Simulation summary

Crystal	Symmetry	Case	Functional	Remark	Result
AgIn2Sn	Cm	-	BEEF-vdW	doubtful	density of states within about 0.2 eV of the Fermi energy 0.446 states/eV per atom
Zr2Ti3VO2	Imm2	-3.6% [010] uniaxial strain	r2SCAN	-	density of states within about 0.2 eV of the Fermi energy 0.579 states/eV per atom; energy difference ΔE with respect to the unstrained lattice 14.71 meV per atom; stress along the uniaxial loading direction (positive for tension) -9.047 GPa
Co3CuN	Pm-3m	-	HSE06	-	density of states within about 0.2 eV of the Fermi energy 0.135 states/eV per atom; spin polarization around the Fermi energy -35.26 %; largest on-site spin moment 1.902 Bohr magnetons
Cu3AsTe4	I-42m	-	HSE06	-	density of states within about 0.2 eV of the Fermi energy 0.139 states/eV per atom
HfZr4	Immm	-2% biaxial strain parallel to (010)	HSE06	-	density of states within about 0.2 eV of the Fermi energy 0.596 states/eV per atom; energy difference ΔE with respect to the unstrained lattice 12.95 meV per atom; mean biaxial stress (tension positive) -4.565 GPa
Pd3Ga	Pm-3m	-	mBEEF	-	density of states within about 0.2 eV of the Fermi energy 0.851 states/eV per atom; Fermi velocity averaged over the Fermi surface 3.435 10⁵ m/s
FeCo2Pt	P4/mmm	-	HSE06	-	density of states within about 0.2 eV of the Fermi energy 0.273 states/eV per atom; spin polarization around the Fermi energy -15.12 %; c11 67.54 GPa; c12 265.3 GPa; c13 192.1 GPa; c33 212.3 GPa
Ir2CuZn	P4mm	+0.75% [100] uniaxial strain	PBEsol	-	density of states within about 0.2 eV of the Fermi energy 0.745 states/eV per atom; Fermi velocity averaged over the Fermi surface 3.557 10⁵ m/s; energy difference ΔE with respect to the unstrained lattice 0.655 meV per atom; stress along the uniaxial loading direction (positive for tension) 1.936 GPa
hexagonal YPdAl	P-62m	-	PBEsol	doubtful: the average over energy may be far from the value at the Fermi level itself, and can even change the other way	density of states within about 0.2 eV of the Fermi energy 0.684 states/eV per atom
TiNbGaC	P-6m2	-	rMS-RPBEl	-	density of states within about 0.2 eV of the Fermi energy 0.303 states/eV per atom
Pt7Au	Fm-3m	-	PBEsol+SOC	doubtful	density of states within about 0.2 eV of the Fermi energy 1.340 states/eV per atom
La2TeS	R3m	on the lattice of Y2TeS	HSE06	-	density of states within about 0.2 eV of the Fermi energy 0.092 states/eV per atom
AgCu2Al2	Cm	-	r2SCAN	-	density of states within about 0.2 eV of the Fermi energy 0.169 states/eV per atom; unscreened plasma energy averaged over polarisation directions 6.475 eV; product of resistivity and electron mean free path, averaged over directions 14.13 10⁻¹⁶ Ω m²
V6In2N	Fm-3m	-	WC	-	density of states within about 0.2 eV of the Fermi energy 0.975 states/eV per atom
Ti2CSn	R-3m	-	r2SCAN+SOC	-	density of states within about 0.2 eV of the Fermi energy 0.565 states/eV per atom; Fermi velocity averaged over the Fermi surface 4.137 10⁵ m/s
TiV2Ru	F-43m	-	WC	-	density of states within about 0.2 eV of the Fermi energy 1.161 states/eV per atom; Fermi velocity averaged over the Fermi surface 3.745 10⁵ m/s
V2ZnN	P63/mmc	on the lattice of Ti2ZnN	AM05	-	density of states within about 0.2 eV of the Fermi energy 0.682 states/eV per atom
Ag5Pd	P-62m	in the unit cell of Ag5In	SG4	-	density of states within about 0.2 eV of the Fermi energy 0.300 states/eV per atom
TiP-type zirconium monoarsenide	-	5 GPa	optPBE-vdW	-	density of states within about 0.2 eV of the Fermi energy 0.321 states/eV per atom
NiSi	Fm-3m	-	HSE06	-	density of states within about 0.2 eV of the Fermi energy 0.494 states/eV per atom; Fermi velocity averaged over the Fermi surface 9.692 10⁵ m/s
Rh3Al5	P4mm	-	HISS	-	density of states within about 0.2 eV of the Fermi energy 0.327 states/eV per atom
CsCl-type TiRu	-	-	HSE06	-	density of states within about 0.2 eV of the Fermi energy 0.163 states/eV per atom; Fermi velocity averaged over the Fermi surface 8.291 10⁵ m/s
Au2AgNiIn2	C2	+2% biaxial strain in the (010) plane	PBEsol	-	density of states within about 0.2 eV of the Fermi energy 0.443 states/eV per atom; energy difference ΔE with respect to the unstrained lattice 5.503 meV per atom; mean biaxial stress (tension positive) 2.348 GPa
PtGeSi	P4/nmm	-	TASK	-	density of states within about 0.2 eV of the Fermi energy 0.274 states/eV per atom
InGa2AlN2As2	Pm	-	r2SCAN	-	density of states within about 0.2 eV of the Fermi energy 0.121 states/eV per atom
CuAl2-type Ta2Ni	-	+2% (100) biaxial strain, out-of-plane dimension fixed	PBEsol	-	density of states within about 0.2 eV of the Fermi energy 0.998 states/eV per atom; energy difference ΔE with respect to the unstrained lattice 18.92 meV per atom; mean biaxial stress (tension positive) 9.541 GPa
CuPbBi	F-43m	at 3 GPa	HSE06	-	density of states within about 0.2 eV of the Fermi energy 0.196 states/eV per atom; Fermi velocity averaged over the Fermi surface 5.772 10⁵ m/s
ScHf4Cu	P4/mmm	-	PBEsol	-	density of states within about 0.2 eV of the Fermi energy 1.169 states/eV per atom; arithmetic mean of the Voigt and Reuss shear moduli 43.75 GPa; VRH-averaged elastic modulus E 114.0 GPa; c11 171.8 GPa; c12 51.80 GPa; c13 79.52 GPa
SnSi3	Pmma	-3% [001] uniaxial strain	WC	-	density of states within about 0.2 eV of the Fermi energy 0.120 states/eV per atom
rutile NbO2	P42/mnm	at 2.5 GPa	rev-vdW-DF2	-	density of states within about 0.2 eV of the Fermi energy 0.518 states/eV per atom
W3Al2Si4	C2	-	vdW-DF3-opt1	-	density of states within about 0.2 eV of the Fermi energy 0.412 states/eV per atom
Pd3Cu	Pmm2	-	PBEsol	-	density of states within about 0.2 eV of the Fermi energy 1.452 states/eV per atom; Fermi velocity averaged over the Fermi surface 2.363 10⁵ m/s; arithmetic mean of the Voigt and Reuss shear moduli 53.93 GPa; VRH-averaged elastic modulus E 148.0 GPa; unscreened plasma energy averaged over polarisation directions 4.697 eV; product of resistivity and electron mean free path, averaged over directions 7.562 10⁻¹⁶ Ω m²